{"formula": "silicon carbide", "sg": "No. 186", "case": "interstitial N at the threading edge (a-type) dislocation, 4H polytype, Burgers vector 1/3⟨11-20⟩, line along [0001], glide plane (1-100), lowest core structure found, one defect per 10.1 Å of line", "xc": "HSE06 on r2SCAN geometries", "remark": "the same calculation in r2SCAN missed its lab check in Si; the clean core has a lower form, which was corrected for; may not be converged with the cell's size; a better reconstructed core would probably bind less", "defect–dislocation interaction energy, attraction counted as positive, Fermi energy 0.97 eV above the valence band edge [eV]": 7.10, "defect–dislocation interaction energy, attraction counted as positive, Fermi energy 1.89 eV above the valence band edge [eV]": 7.21}